Computed values

r²SCAN molecular dynamics run on surface obtained by adding 13.5 F atoms per nm² to pristine Si(100) with tilted dimers in p(2×2) order, one impact of a neutral 25 eV Kr atom, along the normal, aimed 0.1 Å from the highest Si atom, closest distance of the line 1.30 Å to F 0.8 Å above the top and 1.50 Å to F 0.6 Å above the top, with the slab at 0 K, depths taken from the host's highest atom, positive beneath, negative above (remark: the slab is thin for this impact; one trajectory, not a mean) finished: projectile depth at 1.3 fs = -3.88 angstrom, projectile depth at 9.8 fs = -3.23 angstrom, projectile depth at 18.5 fs = -2.58 angstrom, projectile depth at 27.9 fs = -1.94 angstrom, projectile depth at 34.7 fs = -1.58 angstrom, projectile depth at 46 fs = -1.27 angstrom